Within LAK on r2SCAN geometries, an O atom (bonded to 2 In and 1 Ga; 3.97 Å from the defect) at interstitial H (charge -1; as a hydroxyl; nearest metals Zn at 2.4 Å, In at 2.7 Å, Ga at 3.0 Å, Zn at 3.4 Å and Zn at 4.0 Å) in low-density amorphous structure of InGaZnO4 at 4.75 grams per cubic centimetre (remark: such values missed their lab check; a learned potential made the glass; metals trap two of the electrons, and in HSE06 such forms are almost never as stable as charge +1; includes a lasting rearrangement of the glass) is found to have a ¹⁷O NMR quadrupolar coupling parameter C_Q of 3.60 MHz.
The reaction La* + F* + Zn(C2H5)2(g) → La(C2H5)* + ZnF(C2H5)(g) at a top La atom (originally bonded to 9 F) on LaF3(0001) (1.33 nm² cell) was studied in r2SCAN+rVV10 (remark: not checked against measurements), where its reaction energy ΔE for taking up the ligand equals 1.68 eV.
Within r2SCAN ΔSCF on r2SCAN+rVV10 geometries, a C atom (in C8H24N4Ta; bonded to 3 H and N; one of 8 alike) of reacted Ta(NMe2)5 (split into C6H18N3Ta (on Si) and 2 × C2H6N (on Si)) on bare Si(100), with buckled dimers (p(2×2)) (coverage 0.85 per nm²) (remark: its lab check passed, but had no case like this; other products may be lower) is found to have a BE(C 1s) relative to E_vac of the surface prior to adsorption (single-line experimental calibration) of 291.36 eV.
Within PBE0-D3(BJ)//ωB97X-D3(BJ), ion-pair production in the gas phase (e + IrCl(PF3)2 → PF3⁺ + IrCl(PF3)⁻ + e) (remark: not checked against measurements; includes a large, rough spin-orbit shift) is found to have a thermochemical onset at 0 K of 10.53 eV.
NH3 adsorbed on Ru(0001) precovered with 1.9 chd per nm² (1.59 nm² cell, chd: 1,3-cyclohexadiene) was studied in rev-vdW-DF2 (remark: this method missed its lab check on clean surfaces; the clean surface's cell may differ in width), where its adsorption energy relative to that on the clean surface (positive = destabilized) equals 0.28 eV.
Within rev-vdW-DF2//r2SCAN+rVV10, the reaction MoCl5 → MoCl4* + Cl* at a full inhibitor layer of trichloro(propyl)silane (bound by Si(nPr)Cl3 → SiC3H7Cl2* + Cl*; 1.7 per nm²), less one molecule per cell, on clean (100)-oriented TiN surface (in-plane cell area 1.78 nm²) (remark: not checked against measurements; its electronic state is in doubt) is found to have a reaction energy to the adsorbed products, relative to the separated reactants of -5.01 eV.
The ligand transfer Cl* + CF3COOH → CF3COO* + HCl, which hands CF3COO to a top Cu atom (originally bonded to 3 Cl) on CuCl(110) slab (1.60 nm² slab cell) was studied in RPBE//r2SCAN+rVV10 (remark: r2SCAN+rVV10 missed its lab check on barriers; no saddle was found; the ligand ends on another atom; the whole slab distorted, so it may not be the real surface), where its energy barrier from the adsorbed state equals 0.63 eV.
pseudomorphic Os on Al(100) (3 monolayers) was studied in r2SCAN+rVV10, where its surface work function equals 5.14 eV, its min. distance, first deposited layer to substrate aluminum atoms equals 2.60 angstrom, its absolute Hirshfeld spin moment per atom of the top layer equals 0.65 Bohr magnetons and its surface-layer d-band centre with respect to the Fermi level equals -1.42 eV.
A C_Si-v_Si pair in 4H-SiC (space group P63mc) (4H polytype, charge -1, spin 3/2, on the hexagonal site of Si and the quasi-cubic site of Si, about Cs symmetry, nucleus: Si with 4 C at 1.82 to 1.90 Å, 3.79 Å from the atom with the most spin, mean of 2 alike) was studied in DD-PBE0 on HSE06 geometries, where its ∫(ρ↑ − ρ↓) dV over the atom's Voronoi cell equals 0.007 electrons.
(10-10)-oriented GaN whose outermost Ga atoms each carry one NH2 and whose outermost N atoms each carry one H was studied in HSE06 ΔSCF on r2SCAN+rVV10 geometries (remark: its lab check passed, but had no case like this), where its N 1s core-electron binding energy (CEBE) in the slab interior at ~6 Å depth, referred to vacuum and anchored to one measured line equals 401.18 eV.
AlH(CH3)2(ads) → AlH(CH3)(ads) + CH3(ads) on Al3Sc(111) (Al/Sc termination, Al precoverage 16.4 nm⁻²) (slab cell with a surface area of 1.16 nm²) was studied in optB88-vdW//rev-vdW-DF2 (remark: this method puts whole depositions too far uphill; the surface itself rearranges; the layer rearranges into a lower form than its reference; an adsorbed state may be short-lived), where its reaction energy at infinite separation of the adsorbed species equals -0.36 eV.
Within r2SCAN+rVV10//PBE0-D3(BJ), the gas-phase reaction SiFI3 → SiFI + I2 (remark: the same calculation in ωB97M-V missed its lab check on main-group barriers; the saddle lies below the separated products) is found to have an enthalpy of activation at 298 K for a single step of 283.7 kJ/mol.
Within r2SCAN+rVV10 with HSE06 band edges, the point defect F_i in 1T-HfS2 (space group P-3m1) (dopant-favourable growth limit, μ_F − μ_F(elemental) = -3.88 eV) (remark: a lower state may be missing; not checked against measurements) is found to have a defect formation energy of the +1 charge state for EF at the valence band edge of 1.47 eV, a defect formation energy of the -1 charge state for EF at the valence band edge of 2.66 eV and an energy of defect formation with the Fermi level at the gap centre of 1.73 eV.
Within LAK on r2SCAN geometries, an O atom (bonded to 3 In and 1 Zn; 3.96 Å from the defect) at interstitial H (charge +1; as a hydroxyl; nearest metals Zn at 2.3 Å, Zn at 2.3 Å, In at 2.6 Å, Ga at 2.8 Å and In at 3.0 Å) in amorphous In-Ga-Zn-O (In:Ga:Zn = 2:1:1) (remark: such values missed their lab check; a learned potential made the glass) is found to have a ¹⁷O NMR quadrupolar coupling parameter C_Q of -2.74 MHz.
one N2 molecule on free-standing monolayer h-BN with a triangular nine-atom hole (six B and three N) whose 9 rim atoms each carry one H was studied in transition-state theory on HSE06-D3(BJ) on r2SCAN+rVV10 geometries (remark: not checked against measurements; a lower path may be missing; rough, by a factor of ten or more; no tunnelling), where its common logarithm of the passage rate in s⁻¹ through one opening from gas at 1 bar and 25 °C equals 4.6 and its common logarithm of the passage rate in s⁻¹ through one opening from gas at 1 bar and 400 °C equals 6.0.
Within r2SCAN+rVV10, the reaction B-N + H2O → B-OH + H-N of one molecule with one B-N bond in non-crystalline SiBCN with 8 atom % H (represented by Si28B24N54C8H10) (at one 1.51 Å bond picked as typical, with the attacked B bonded to 2 N and 1 C, and the leaving N to 1 B and 2 Si at angles of 124° and 140° to the bond, with the molecule beside it, before it reacts) (remark: the glass is a bond-switching model) is found to have an internuclear distance r between the attacked boron and the leaving nitrogen of 1.50 angstrom, a distance of the molecule's oxygen atom from the attacked boron atom of 3.34 angstrom, a distance between the O of the molecule and the transferred H of 0.99 angstrom and a d(N_leaving–H_transferred) of 3.62 angstrom.
The reaction GeH4(g) → GeH3* + H* (dissociative adsorption; GeH3 goes to the P atom and H to the Ge atom) at the two atoms of one dimer (bare Ge and bare P) on clean Ge(001) 2×1 (in-plane supercell area 2.56 nm²) was studied in HSE06-D3(BJ)//r2SCAN+rVV10 (remark: not checked against measurements; its electronic state is in doubt), where its energy of adsorption before reaction, with negative values for bound states equals -0.42 eV and its ΔE_rxn from the separated reactants to the product equals -1.50 eV.
the gas-phase dissociative ionization e⁻ + AcOMe → CH3C(O)OCH2⁺ + H + 2 e⁻ (parent molecule: methyl acetate) was studied in CCSD(T)//ωB97X-D3(BJ), where its thermochemical onset at 0 K equals 11.36 eV.
The intrinsic stacking fault (ISF) on (111) in Ag (space group Fm-3m) (ε∥ = +2% (biaxial, in-plane, tension positive)) was studied in LDA on r2SCAN geometries (remark: not checked against measurements), where its fault energy per unit area equals 38.2 mJ/m².
an isolated pair of neutral N and Re atoms (lowest electronic state found, spin-unrestricted) was studied in scalar-relativistic r2SCAN, where its ⟨S²⟩ at 1.1 Å equals 2.01, its ⟨S²⟩ at 1.2 Å equals 2.01, its ⟨S²⟩ at 1.3 Å equals 1.00, its ⟨S²⟩ at 1.4 Å equals 1.00 and its ⟨S²⟩ at 1.5 Å equals 1.00.
the gas-phase reaction Si(NMe2)3(OCH2CF3) → Si(NMe2)3 + OCH2CF3 was studied in ωB97M(2)//PBE0-D3(BJ) (remark: not checked against measurements), where its bond strength as the dissociation enthalpy at T = 298 K equals 524.1 kJ/mol.
The point defect Au_Mg in B1 MgO was studied in G₀W₀@r2SCAN + r2SCAN relaxation energies (remark: spin-orbit coupling matters here, and is left out; less sure for a partly filled d or f shell; the host's gap may be too narrow; not converged with the cell's size; not checked against measurements), where its (−/0) acceptor level above the valence band equals 4.19 eV.
Within RPBE, CdPt (space group P4/mmm) (remark: not checked against measurements) is found to have a product of bulk resistivity and electron mean free path for current along a, with constant mean free path of 13.3 ×10⁻¹⁶ Ω m², a ρ₀λ product along c (constant mean free path approximation) of 9.68 ×10⁻¹⁶ Ω m² and a (ρ₀λ)_avg, average over transport directions, constant mean free path of 11.8 ×10⁻¹⁶ Ω m².
the aqueous [TeO2F2(OH)2]²⁻ ion (singlet with an octahedral ligand arrangement) was studied in ωB97M-V/SMD//B3LYP-D4 with 12 explicit outer waters, where its total IAO charge of the explicit outer hydration shell equals -0.55 e.